[r²SCAN] HfTaNi6 [#187]: wavelength of the reflectance dip = 600 nm, reflectance at the dip = 56 %
[r²SCAN] ScHfRu2 [#123]: wavelength of the reflectance dip = 440 nm, reflectance at the dip = 43 %